Simulation summary

r2SCAN+rVV10 run on monoclinic Cs2CaCe2S6 [C2/m] finished: energy separation between the two highest valence bands = 0.04 eV
r2SCAN+rVV10 run on triclinic C15H9Cl2NO3 [P-1] finished: energy separation between the two highest valence bands = 0.08 eV